[SOGGA11] Nb5Si2P in Fmmm, Ge substituting for Si, 1 in 8: N(E) within ~0.4 eV of EF = 0.527 states/eV per atom
[r²SCAN+rVV10] Zn2Hg2S3Se in Cm, No. 8, I_Se defect, 1/4 substitution: calculated largest gap near EF = 0.636 eV, calculated HOMO-LUMO gap = 0.000 eV
[DFT-r2SCAN] indium antimonide in Cmcm, No. 63, Co_In defect (site 1 of 2), doped with 16.7% cobalt (remark: doubtful: the cells may differ in a second way, such as a distortion that only some of them made, so their differences needn't come from the stated change): N(E) within ~0.4 eV of EF = 0.472 states/eV per atom
[vdW-DF3-opt2] HfNb2Mo in P4/mmm: N(E) within ~0.4 eV of EF = 1.175 states/eV per atom
[DFT-r2SCAN] Ga6Ni2Ru3Co in I4mm, No. 107 (remark: doubtful: it includes the strain energy of another functional's geometry): ΔEf = -0.3 eV atom⁻¹
[DFT-HSE06] Ga6Ir4Y, (001) thin film, ~9 Å thick, indexed on the ordered crystal's axes, outermost Ga replaced by Al: work function Φ = 4.4 eV
[DFT-r2SCAN] Sn5Te7 in P-3m1, No. 164, Bi_Sn defect (site 2 of 3), 1/15 substitution (remark: doubtful: it includes the strain energy of another functional's geometry): substitution energy = 0.0 eV
[HSE06+D3] La4PbGeI4 in C2/m: alloy formation enthalpy from the R-3m parent compounds La2PbI2 and La2GeI2 = 7.117 meV atom⁻¹